r²SCAN+rVV10 gives the reaction B-N + NH3 → B-NH2 + H-N of one molecule with one B-N bond in amorphous SiBCN containing 8 atomic percent hydrogen (modeled as Si28B24N54C8H10) (at one 1.58 Å bond picked as typical, with the attacked B bonded to 3 N, and the leaving N to 3 B and 1 Si at angles of 103°, 106° and 136° to the bond, with the molecule beside it, before it reacts) (remark: the glass is a bond-switching model; other bonds change too) a Bader charge of the attacked B of 2.23 e, a Bader charge of the leaving N of -2.25 e, a Bader charge of the molecule's N of -1.46 e and a Bader charge of the transferred H of 0.42 e.